Computed values

MoMnB3 in Cmcm by r²SCAN -> Im ε_inter at ħω = 3 eV 14, Im ε_inter at ħω = 5 eV 10